Relaxed structures from a DFT study of the aqueous cleavage of the Si-Si bond of Si(SiH3)3-SiH3 (a cluster model of silicon) by water (helped by H3PO4); 3 further explicit waters

They can include metastable forms and fragments. Learned potentials proposed many of the starting structures.

The reactants' complex (23 H, 8 O, 1 P and 5 Si atoms, singlet), relaxed in B3LYP-D4 in a continuum of water:
37
pbc="F F F"
Si 0.737 3.949 -2.36
Si 0.78 1.761 -1.512
Si 1.984 0.459 -3.044
Si 1.912 1.828 0.542
Si -1.443 1.017 -1.411
O 0.108 -0.913 4.627
O -0.177 -0.431 1.059
P 0.374 -1.893 1.245
O -0.86 -2.82 1.551
O 1.235 -1.949 2.551
O 1.17 -2.281 0.054
O -2.415 -3.143 -0.491
O -1.613 0.572 3.04
O -0.255 -3.09 -2.142
H 2.116 4.487 -2.505
H 0.081 3.984 -3.695
H -0.018 4.855 -1.452
H 2.111 -0.945 -2.575
H 3.35 1.014 -3.237
H 1.297 0.449 -4.365
H 2.574 0.544 0.875
H 1.012 2.233 1.651
H 2.98 2.862 0.434
H -1.566 -0.453 -1.548
H -2.111 1.462 -0.162
H -2.177 1.632 -2.554
H -0.366 -1.564 5.168
H -0.59 -0.361 4.207
H -0.75 -0.059 1.793
H -1.515 -2.931 0.775
H 0.797 -1.576 3.397
H -2.958 -2.354 -0.646
H -1.719 -3.12 -1.2
H -2.561 0.363 3.022
H -1.563 1.54 3.101
H -0.289 -2.361 -2.78
H 0.328 -2.764 -1.413

The products' complex (23 H, 8 O, 1 P and 5 Si atoms, singlet), relaxed in B3LYP-D4 in a continuum of water:
37
pbc="F F F"
Si 2.377 1.822 -1.688
Si 1.869 0.782 0.362
Si 2.05 2.315 2.13
Si 3.28 -1.072 0.695
Si -1.546 1.891 -2.948
O -0.498 -3.769 0.608
O -2.057 1.356 0.93
P -3.256 0.348 0.724
O -3.141 -0.756 1.837
O -4.557 1.045 0.776
O -3.056 -0.352 -0.676
O -0.753 -1.589 2.329
O 0.272 0.243 0.396
O -0.798 -1.664 -1.082
H 3.754 2.379 -1.613
H 1.429 2.933 -1.968
H 2.316 0.854 -2.814
H 3.447 2.818 2.199
H 1.135 3.468 1.92
H 1.707 1.662 3.42
H 4.706 -0.654 0.63
H 3.022 -1.695 2.02
H 3.033 -2.092 -0.359
H -0.924 2.708 -4.019
H -1.756 2.737 -1.75
H -2.849 1.371 -3.43
H 0.333 -4.271 0.591
H -1.201 -4.438 0.634
H -0.647 0.763 -2.617
H -2.201 -1.113 2.044
H -0.682 -2.508 -0.578
H -0.633 -2.417 1.813
H -0.249 -0.919 1.823
H -0.019 -0.455 -0.257
H -1.139 0.995 0.742
H -2.216 -0.884 -0.823
H -0.554 -1.841 -2.003

An intermediate (23 H, 8 O, 1 P and 5 Si atoms, singlet), relaxed in B3LYP-D4 in a continuum of water:
37
pbc="F F F"
Si -0.023 0.734 -2.255
Si 1.023 1.925 -0.543
Si 1.978 3.946 -1.219
Si 2.077 0.804 1.213
Si 3.288 0.931 -1.914
O -2.448 -4.564 3.095
O -0.681 -1.616 1.676
P -0.77 -2.702 0.556
O -0.702 -4.075 1.278
O 0.602 -2.746 -0.23
O -1.94 -2.506 -0.355
O -0.401 2.5 0.41
O -1.919 0.665 1.384
O -3.375 -0.47 -0.333
H 0.253 -0.729 -2.157
H -1.515 0.857 -2.275
H 0.453 1.166 -3.599
H 3.382 4.075 -0.737
H 1.252 5.158 -0.721
H 2.001 4.058 -2.704
H 2.43 -0.595 0.853
H 1.286 0.745 2.478
H 3.347 1.51 1.546
H 3.247 -0.534 -2.295
H 4.608 0.998 -1.175
H 3.668 1.564 -3.237
H -2.306 -4.014 3.883
H -3.347 -4.347 2.798
H -1.143 -0.724 1.542
H -1.408 -4.249 2
H 0.702 -2.058 -0.915
H -0.968 3.142 -0.045
H -1.331 1.421 1.025
H -2.336 0.982 2.201
H -2.859 0.11 0.358
H -2.798 -1.347 -0.396
H -3.327 -0.015 -1.194

An intermediate (23 H, 8 O, 1 P and 5 Si atoms, singlet), relaxed in B3LYP-D4 in a continuum of water:
37
pbc="F F F"
Si 1 -1.413 3.477
Si 0.115 -1.55 1.304
Si 1.243 -3.229 0.103
Si -2.18 -2.061 1.404
Si 2.155 -0.024 -2.052
O 1.485 2.326 1.385
O -2.77 0.899 -1.657
P -2.218 2.102 -0.836
O -3.479 2.983 -0.493
O -1.698 1.588 0.547
O -1.23 2.945 -1.572
O 1.186 3.257 -0.944
O 0.31 -0.036 0.568
O -1.141 -0.904 -2.419
H 0.814 -2.712 4.177
H 2.453 -1.097 3.431
H 0.313 -0.35 4.258
H 2.701 -2.958 0.006
H 1.056 -4.495 0.865
H 0.691 -3.423 -1.261
H -2.349 -3.393 2.046
H -2.778 -2.107 0.045
H -2.917 -1.053 2.212
H 3.523 -0.458 -1.572
H 2.495 1.434 -2.374
H 2.204 -0.56 -3.469
H 2.42 2.246 1.63
H 1.33 2.913 0.036
H -2.094 0.184 -1.973
H -4.211 2.527 -0.039
H -0.903 0.955 0.523
H 1.683 2.631 -1.523
H 0.18 3.139 -1.183
H 1.161 1.405 1.254
H 0.79 -0.055 -0.351
H -0.213 -0.665 -2.171
H -1.128 -0.992 -3.386
